SrVSbO6 (P-31c, No. 163) by r2SCAN shifted to the HSE06 gap -> refractive index extrapolated to infinite wavelength 2.09, electronic contribution to the dielectric constant 4.39, n at 589 nm 2.20, double refraction at long wavelengths 0.134, Δn(589 nm) 0.157, Abbe value 13
BaSrSbI (R3m, No. 160) by r2SCAN+rVV10 shifted to the HSE06 gap -> refractive index extrapolated to infinite wavelength 2.46, electronic contribution to the dielectric constant 6.06, n at 589 nm 2.98, double refraction at long wavelengths 0.021, Δn(589 nm) 0.195, direct optical absorption onset E_onset at 1 μm⁻¹ 1.93 eV
CH3EuO7S (P43) by r2SCAN+rVV10 shifted to the HSE06 gap -> refractive index extrapolated to infinite wavelength 1.75, electronic contribution to the dielectric constant 3.05, n at 589 nm 1.86, double refraction at long wavelengths 0.045, Δn(589 nm) 0.061, Abbe value 4.4
Ca2NAt (R-3m, No. 166) by r2SCAN shifted to the HSE06 gap + SOC -> refractive index extrapolated to infinite wavelength 2.41, electronic contribution to the dielectric constant 5.79, n at 589 nm 2.60, double refraction at long wavelengths 0.066, Δn(589 nm) 0.092, direct optical absorption onset E_onset at 1 μm⁻¹ 2.68 eV
BaMn2P2 (I4/mmm, No. 139) by r2SCAN shifted to the HSE06 gap -> refractive index extrapolated to infinite wavelength 3.32, electronic contribution to the dielectric constant 11.0, n at 589 nm 3.69, double refraction at long wavelengths 0.179, Δn(589 nm) 0.150, direct optical absorption onset E_onset at 1 μm⁻¹ 1.22 eV
BiBr2F (Immm, No. 71) by r2SCAN shifted to the HSE06 gap + SOC -> refractive index extrapolated to infinite wavelength 2.26, electronic contribution to the dielectric constant 5.09, n at 589 nm 2.47, double refraction at long wavelengths 0.634, Δn(589 nm) 0.828, direct optical absorption onset E_onset at 1 μm⁻¹ 2.71 eV
BaNi3(CO3)4 (R32) by r2SCAN+U shifted to the HSE06 gap -> refractive index extrapolated to infinite wavelength 1.76, electronic contribution to the dielectric constant 3.11, n at 589 nm 1.79, double refraction at long wavelengths 0.178, Δn(589 nm) 0.189, Abbe value 48
Cs3Sc3NpS8 (R-3m, No. 166) by r2SCAN+rVV10 shifted to the HSE06 gap -> refractive index extrapolated to infinite wavelength 2.15, electronic contribution to the dielectric constant 4.63, n at 589 nm 2.23, double refraction at long wavelengths 0.120, Δn(589 nm) 0.150, Abbe value 18